DFT results

Task: estimate the r2SCAN+rVV10 result for the reaction Si-O + NH3 → Si-NH2 + H-O of one molecule with one Si-O bond in amorphous SiOCN network in which 11% of the atoms are hydrogen (simulation cell Si40O40N18C10H14) (at one 1.65 Å bond picked for a low transition state and for a low product, with the attacked Si bonded to 2 O and 2 N, and the leaving O to 2 Si at an angle of 134° to the bond, in the product) (remark: the glass is a bond-switching model).
Answer: Bader charge on the attacked Si atom 3.16 e, leaving O Bader charge -1.47 e, Bader charge on the N atom of the molecule -1.67 e and Bader charge of the transferred hydrogen 0.66 e

Q: What does r2SCAN+rVV10 give for the reaction Si-N + HF → Si-F + H-N of one molecule with one Si-N bond in amorphous SiBCN network in which 8% of the atoms are hydrogen (simulation cell Si28B24N54C8H10) (in the reaction product formed at one typical 1.78 Å bond, where the attacked Si had 4 N ligands and the departing N bound 3 Si at 111° and 122° to that bond) (remark: the glass is a bond-switching model)?
A: The Bader charge on the attacked Si atom is 3.10 e, the leaving N Bader charge is -1.99 e, the Bader charge on the F atom of the molecule is -0.88 e and the Bader charge of the transferred hydrogen is 0.45 e.